Calculated properties

formula & space group & theory & net magnetic moment μ [Bohr magnetons per atom] \\
\hline
CaLaNi4 & P63mc & DFT-r2SCAN & 0.00 \\
Li2Na & P6_3/mmc, No. 194 & DFT-r2SCAN & 0.00 \\
Mg2La3Sb3O14 & Cm, No. 8 & DFT-r2SCAN & 0.00 \\
ZnW9C8 & P-6m2, No. 187 & DFT-r2SCAN & 0.00 \\
Li3BN2 & I41/amd & DFT-r2SCAN & 0.00 \\
LaIrZnGeSb & P4/nmm & DFT-r2SCAN & 0.00 \\
Ga4Th3 & P-4m2, No. 115 & DFT-PBE & 0.00 \\
Au2Sc & I4/mmm, No. 139 & r2SCAN+rVV10 & 0.00 \\
Y3BiO4I4 & Pmm2 & DFT-PBEsol & 0.00 \\
Ca4P6N12Te & I-43m, No. 217 & DFT-PBEsol & 0.00 \\
YAuTe2 & C2/m & r2SCAN+rVV10 & 0.00 \\
InScBa2O5 & Ima2, No. 46 & DFT-r2SCAN & 0.00 \\